rhombohedral TbLiSe2 (R-3m); r²SCAN; volume: 23.3 Å³/atom
monoclinic CoIr2Ge4 (C2/m); LDA; density of states within about 0.2 eV of the Fermi level: 0.455 states/eV per atom
Nb6Cr7 (R-3m), (10-11) surface, 8.3 Å film; r²SCAN; surface energy: 3.03 J/m2
Y2ZnSn (P21/m), (010) surface, 8.4 Å film; r²SCAN; work function: 3.24 eV
tetragonal Ag8Rh (I4/mmm); rVV10 (remark: doubtful: it includes the strain energy of another functional's geometry); energy of formation: 0.09 eV/atom
orthorhombic CaCs2ClI3 (010) (Immm), film thickness 9.1 Å; r²SCAN; ionization energy: 5.54 eV
cubic LuRa2SbO6 (Fm-3m), actinium-on-radium substitution, 1-in-8 replacement; r²SCAN; calculated widest gap near the Fermi level: 3.719 eV; calculated gap between filled and empty levels: 0.000 eV
tetragonal Ni2YLa2B2N3 (100) (I4/mmm), film thickness 3.6 Å; r²SCAN (remark: doubtful); density of states within about 0.2 eV of the Fermi level: 0.439 states/eV per atom
triclinic Ga4Al2P5As (P1); r²SCAN; calculated band gap: 1.80 eV
tetragonal Co5NbTi4 (P4/mmm); r²SCAN; calculated band gap: 0.00 eV
monoclinic Mo2W2SeTe7 (Cm); r2SCAN+rVV10; lattice constant a: 28.90 Å; lattice constant b: 3.514 Å; lattice constant c: 6.088 Å; density: 8.416 g/cm³; mean distance to the nearest neighbour: 2.679 Å; mean distance from Se to its 3 nearest neighbours: 2.558 Å
Cu6NbWTe8 (P-4m2), neutral Te-on-Cu antisite (site 2 of 3), 32-atom cell, from the pure elements; PET-OMAD-S (machine-learned potential); defect formation energy: 1.85 eV